When bilayer PdTeI2 is calculated with r2SCAN+rVV10, the work of adhesion (W_ad) is 0.307 J/m2, the k_s is 16.0 GPa/nm and the van der Waals gap (nucleus to nucleus) is 1.389 Å. When the monoclinic BiVO₄(111̄)/orthorhombic YCuS₂(100) interface is calculated with r2SCAN+rVV10, the ideal work of separation (W_sep) is 0.72 J/m2, the shortest interatomic distance across the interface is 2.26 Å and the interface dipole is -2.20 eV. We ran r2SCAN+rVV10 on Fd-3m SrPd2(100) on Pm-3m SrTiO3(100) (remark: this method failed a lab check: work of separation) and found that its ideal work of separation (W_sep) is 1.67 J/m2. We ran r2SCAN+rVV10 on the hexagonal Nb₄AlC₃(0001)/rhombohedral Pt₃Te₄(0001) interface and found that its ideal work of separation (W_sep) is 2.30 J/m2, its shortest interatomic distance across the interface is 2.71 Å and its contact potential V_c is -0.10 eV. We ran r2SCAN+rVV10 on Pm-3m Ti3AlN(110) on F-43m CuBr(110) (remark: this method failed a lab check: work of separation) and found that its ideal work of separation (W_sep) is 2.67 J/m2. When the scheelite-type SrZnF₄(112)/hexagonal CdSe(112̄0) interface is calculated with r2SCAN+rVV10, the ideal work of separation (W_sep) is 0.61 J/m2, the shortest interatomic distance across the interface is 2.28 Å and the interface dipole is 0.19 eV. When the hexagonal AlB₂(101̄1)/cubic RuAl(110) interface is calculated with r2SCAN+rVV10, the ideal work of separation (W_sep) is 3.99 J/m2, the shortest interatomic distance across the interface is 2.15 Å and the contact potential V_c is -0.28 eV. We ran r2SCAN+rVV10 on the CsCl-type HoHg(111)/antifluorite Li₂O(111) interface (remark: this method failed a lab check: work of separation) and found that its ideal work of separation (W_sep) is 1.01 J/m2.